First-principles data

Compound & Space group & Case & Theory & Cell volume per atom [Å3/atom] \\
\hline
ordered CuGa$_{0.5}$Al$_{0.5}$O$_{2}$ & P$\bar{3}$m1, No. 164 & -0.8% (0001) biaxial strain & PET-MAD-S 1.6 (machine-learned potential) & 10.3 \\